Computed values

When (3-aminopropyl)triethoxysilane adsorbed on SiOCH, modeled as methylated amorphous SiO₂ with 2.8 Si-CH₃ and 1.4 OH per nm² (1.45 nm² periodic slab model) is calculated with r2SCAN+rVV10 (remark: one patch of a glass that a learned potential made; the slab may have a lower form), the shortest distance from the molecule's N to the surface's Si is 1.96 Å, the shortest distance from the molecule's O to the surface's H is 1.75 Å, the shortest distance from the molecule's H to the surface's O is 2.03 Å and the net Bader charge of the adsorbed molecule is 0.09 e.